Y₃Cu₂In₃ (#189) by r2SCAN meta-GGA => electron occupation of the 4d subshell per yttrium atom 2.1, mean energy of the filled yttrium 4d states measured from the Fermi level -2.04 eV, electron occupation of the 3d subshell per copper atom 9.7, mean energy of the filled copper 3d states measured from the Fermi level -3.33 eV, electron occupation of the 5s subshell per indium atom 1.1, mean energy of the filled indium 5s states measured from the Fermi level -5.77 eV
TlCd₃O₄ (#31) by r2SCAN meta-GGA => Tl 6s PDOS at EF (states/eV/Tl atom) 0.62, Tl 6p PDOS at EF (states/eV/Tl atom) 0.043, Cd 4d PDOS at EF (states/eV/Cd atom) 0.004, O 2p PDOS at EF (states/eV/O atom) 0.21
SrNi₂In₅ (#71) by r2SCAN meta-GGA => plasma frequency 4.35 eV, vF,rms 7.30 ×10⁵ m/s, ρ0 × λ 20.1 ×10⁻¹⁶ Ω m², smallest principal plasma frequency 3.85 eV, Drude plasma energy (maximum over directions) 4.89 eV, ρλ product along the best axis 16.2 ×10⁻¹⁶ Ω m²
BaYIn2 (P4/mmm) by r2SCAN meta-GGA => barium electric field gradient (Vzz) -8.07 ×10²¹ V/m², ηQ(Ba) 0.00, magnitude of the Ba quadrupole coupling constant 46.0 MHz, highest zero-field quadrupole resonance frequency of the Ba nuclei 23.0 MHz, yttrium electric field gradient (Vzz) 6.01 ×10²¹ V/m², ηQ(Y) 0.00
Li₅Au₅Ge₂ (#166) by r2SCAN meta-GGA => reflectivity for light of wavelength 450 nm 46 %, reflectivity for light of wavelength 550 nm 51 %, reflectivity for light of wavelength 633 nm 60 %, reflectivity for light of wavelength 650 nm 60 %
Cu₃S₂F₂ (#14) by r2SCAN meta-GGA => ρ × λ (worst axis) 516 ×10⁻¹⁶ Ω m²
Mg₇Sn (#139) by r2SCAN meta-GGA => E_f -0.06 eV/atom
HfNb₃Mn₄ (#123) by r2SCAN meta-GGA => average Bader volume of Hf 13.2 Å^3, average Bader volume of Nb 14.6 Å^3, average Bader volume of Mn 14.7 Å^3
MnRuAl12 (Amm2) by r2SCAN meta-GGA => total magnetic moment per atom 0.00 μ_B/atom
Sc(HPO₄)(H₂PO₄)·H₂O (#14) by r2SCAN meta-GGA => elastic shear modulus 21.0 GPa, modulus of elasticity 50.5 GPa, Poisson's ratio 0.20, density ρ 2.41 g/cm3, modulus of hydrostatic compression 24.4 GPa, universal anisotropy index A^U 1.4
LaIrSbO₆ (#149) by HSE06 hybrid DFT => max abs(m) in Ir atomic spheres 0.50 μB, max abs(m) in O atomic spheres 0.11 μB
Pd8AgGa2 (C2/m) by r2SCAN meta-GGA => L* 82, redness (a*) 1, CIELAB b* 5, CIELAB chroma 5
BiSnSbO6 (P-31c) by r2SCAN meta-GGA => elastic shear modulus 66.6 GPa, modulus of elasticity 173 GPa, Poisson's ratio 0.30, density ρ 7.34 g/cm3, modulus of hydrostatic compression 138 GPa, universal anisotropy index A^U 0.60
Fe6CoSi (P4/mmm) by r2SCAN meta-GGA => L* 80, redness (a*) -2, CIELAB b* 3, CIELAB chroma 3
MoIr5Al4 (P4/mmm) by r2SCAN meta-GGA => E_f -0.88 eV/atom
InTa₄Se₈ (#216) by HSE06 hybrid DFT => max abs(m) in Ta atomic spheres 0.14 μB